With r²SCAN, we obtain for an In atom (bonded to 5 O and 1 H; to 5 O without the defect; 2.01 Å from the defect) at interstitial H (charge -1; as H on metal; nearest metals In at 1.7 Å, In at 2.0 Å, In at 3.0 Å, In at 3.3 Å and In at 3.4 Å) in In-Ga-O in the amorphous phase (In:Ga at. ratio 3:1) (remark: such values missed their lab check, which had only other elements; a learned potential made the glass; usually not the lowest form at this charge) a ¹¹⁵In quadrupolar coupling constant C_Q of 131 MHz and a ηQ of 0.53.
Calculations on the Na_Nb defect in NbB2 in P6/mmm with RPBE on r2SCAN geometries (remark: not checked against measurements) yield a heat of solution of sodium (references: bulk Na and bulk Nb) of 2.02 eV.
With ωB97M-V/SMD//B3LYP-D4 with no outer waters, we obtain for [Ca(SO4)(H2O)7](aq) (square antiprismatic, singlet, ligand bound by 1 sulfuryl O; ligand, in any protonation state: sulfate) a WBO(Ca–O, ligand sulfuryl) of 0.07, a lowest Ca–H2O bond order (Wiberg) of 0.05 and a Ca–H₂O Wiberg bond order (highest value) of 0.06.
Calculations on amorphous Mo36Si18N46 with r²SCAN (remark: not checked against measurements; a learned potential made the glass) yield a density of 6.60 g/cm³ and a rough bulk modulus of 210 GPa.
Calculations on an O atom (bonded to 1 Ga and 2 Zn; 2.50 Å from the defect) at an O vacancy (charge +2; the missing O was bonded to 1 In and 3 Zn; nearest metals Zn at 2.0 Å, Zn at 2.5 Å, In at 2.5 Å, Zn at 2.9 Å and Zn at 3.2 Å) in low-density amorphous structure of InGaZnO4 at 4.75 grams per cubic centimetre with r²SCAN (remark: such values missed their lab check; a learned potential made the glass) yield an electric quadrupole coupling constant C_Q of the O-17 nucleus of 4.50 MHz and a ηQ of 0.83.
Calculations on the reaction HF* → F* + H* on Co/Si-terminated CoSi2(110) with RPBE//rev-vdW-DF2 yield a barrier height from the adsorbed reactant to the transition state of 0.56 eV and a transition-state energy referenced to the vapour-phase reactant of 0.51 eV.
With RPBE, we obtain for an isolated Zn adatom at the A step of stepped Hf(0001) (square microfacet) (remark: the same calculation in r2SCAN+rVV10 missed its lab check on metal adatoms; the slab's magnetism may be an artefact) a step-foot adsorption energy, E_ads = E(slab+atom) − E(slab) − E(atom) of -1.540 eV.
Calculations on Lu on Hf's site next to S on O's site in monoclinic HfO2 in P21/c (in its lowest form at each charge) with HSE (remark: not checked against measurements) yield a relaxation volume for q = +1, EF at the VBM of 14.2 Å^3, a relaxation volume ΔV_rel of the +1 charge state, Fermi energy at the conduction band edge of 14.2 Å^3, a ∂E^f/∂ε_biax, (001) plane, tensile ε > 0, q = +1, EF = VBM of -261 meV/% and a first derivative of the defect formation energy with respect to tensile strain, [100] uniaxial stress, q = +1, Fermi level pinned at the top of the valence band of -149 meV/%.
With HISS + one-dimensional multiphonon theory with HSE06 coupling, we obtain for the Sb_Hf defect in HfZrO4 in Pc (net spin 1 μB at charge -2 and 0 μB at charge -3, in a metastable form at charge -3) (remark: one charge is never the lowest (negative U); the same atoms are lower as another defect; such values missed their lab check badly, and real capture can be far faster) a σn(T = 300 K) for direct multiphonon capture of an electron at a defect of charge -2 of 3.2e-20 cm².
With r²SCAN, we obtain for an O atom (bonded to 2 In and 2 Zn; 3.18 Å from the defect) at an O vacancy (charge 0; the missing O was bonded to 1 In, 1 Ga and 1 Zn; nearest metals Ga at 1.4 Å, Zn at 1.6 Å, In at 2.1 Å, Zn at 3.3 Å and Zn at 3.4 Å) in a-InGaZnO (In:Ga:Zn = 5:1:3) (remark: not checked against measurements; a learned potential made the glass; with the core hole its sign may differ) an initial-state ΔBE(O 1s) vs. the O mean in the defect-free film of -0.16 eV and an initial-state O 1s core-level shift (CLS) from the same atom's binding energy in the pristine structure of 0.10 eV.
With r2SCAN+rVV10//rev-vdW-DF2, we obtain for the reaction H2* + Cl* → HCl* + H* on Sc/Si-terminated ScSi(010) (axes c < a < b) (remark: the same calculation in rev-vdW-DF2 missed its lab check; freeing the products takes more than this barrier; probably too high; no saddle, and the path may rise further; a reactant or product has no intact minimum) a top of the proposed energy profile, referenced to the individually adsorbed reactants of 2.05 eV.
Calculations on the reaction O-H* + O-Zn(OH)* → (O)2Zn* + H2O (condensation; following O-H* + ZnMe2 → O-ZnMe* + CH4 and then O-ZnMe* + H2O → O-Zn(OH)* + CH4; the grafted Zn is bonded to one O and two OH of the surface) on hydroxylated α-Al2O3(0001), with 15.3 bridging OH per nm² (1.37 nm² cell) with r2SCAN+rVV10 yield a slab HOMO energy vs. vacuum before reaction of -6.05 eV, an energy of the slab's lowest unoccupied state relative to the vacuum level before reaction of -1.12 eV and a change in the supercell dipole moment along the outward surface normal from the pre-reaction surface to the TS of 0.47 e Å.